Calculated properties

* AlH(CH$_{3}$) on Al/Ir-terminated IrAl(110) in the presence of preadsorbed iridium (15.6 × 10¹⁴ atoms/cm²), A = 1.02 nm²: rev-vdW-DF2 (remark: this method missed its lab check on clean surfaces; a bond is so stretched that an adsorbate may be little more than its pieces; an adsorbed state may be short-lived) formation energy relative to Al(s) and CH$_{4}$(g) -2.32 eV, ΔE$_{ads}$ relative to the clean surface (positive = weaker adsorption) -0.49 eV
* atomic I adsorbed on Si-terminated tetragonal WSi2(112) precovered with 14.5 F per nm², 1.24 nm² cell: RPBE//rev-vdW-DF2 (remark: the same calculation in rev-vdW-DF2 missed its lab check on clean surfaces; the surface itself rearranges; the layer rearranges into a higher form than its reference, and a lower one may exist; an adsorbed state may be short-lived; the layer has a lower arrangement that the search missed; may include a further rebuilding of the surface) surface binding energy of the adsorbate, E$_{b}$ (negative if bound) -1.02 eV, ΔE$_{ads}$ relative to the clean surface (positive = weaker adsorption) 1.33 eV
* monoclinic Ga$_{2}$O$_{3}$, Ga-site Ir, ground-state configuration in each charge state: HSE06 (remark: not checked against measurements) lowest eigenvalue of the elastic dipole tensor in charge state 0 (positive for lattice expansion) 2.0 eV, P$_{2}$ (q = 0), elastic dipole tensor eigenvalue with P$_{1}$ ≤ P$_{2}$ ≤ P$_{3}$ (positive for expansion) 4.6 eV, largest principal value of the elastic dipole tensor in charge state 0 (positive for lattice expansion) 5.5 eV
* Nb_3/1T-SnS$_{2}$ (monolayer), lowest-energy structure found, surface reactions included: r2SCAN+rVV10 (remark: this method missed its lab check; it reacts with the surface, and a lower structure may well be missing) binding energy per atom relative to isolated adatoms (positive = bound) 1.20 eV, E/atom above the bulk metal -0.21 eV, E$_{b}$/n relative to isolated gas-phase atoms (positive = bound) 6.97 eV
* zircon-type HfSiO$_{4}$, N–La complex (N$_\text{O}$–La$_\text{Hf}$), ground-state configuration in each charge state: r2SCAN (remark: not checked against measurements) V$_{rel}$ (q = 0) 20.0 Å³
* fluorinated monoclinic HfO2(-111), with 18.3 F per nm², ligand transfer F* + SnCl2 → Cl* + SnFCl, which hands Cl to a top Hf atom (originally bonded to 5 F and 3 O), 1.31 nm² cell: rev-vdW-DF2//r2SCAN+rVV10 (remark: r2SCAN+rVV10 missed its lab check on barriers; a lower path may exist; the barrier may be largely the molecule's release from another site; the products lie above the transition state; the saddle covers only part of the step; the starting site has a lower form; the surface is metastable, as it has a lower form) activation barrier relative to the adsorbed state 0.82 eV, TS energy relative to separated reactants -0.04 eV
* amorphous InGaZnO4 with 6.9 OH per nm², band of the bend of OH bonded to Ga (mixed with the rock of CH3 bonded to Si; one mode per cell) at the reacting site after the step O-H* + SiMe3(NMe2) → O-SiMe3* + HNMe2, 1.2 nm² cell: r2SCAN+rVV10 (remark: one small patch, and a learned potential made the glass; the product may have lower forms) contribution of the assigned motion to the band 59 %
* N vacancy with added H and F near the interface of Si3N4 on the polar faces of GaN, a-Si$_{3}$N$_{4}$/GaN(0001) Ga-face, interface 1, 1.2 Å into the a-Si$_{3}$N$_{4}$: r2SCAN (remark: one site in one model; not checked against measurements) binding energy (positive if bound) relative to a free H atom and a free F atom (Fermi level at the CBM of GaN) 7.86 eV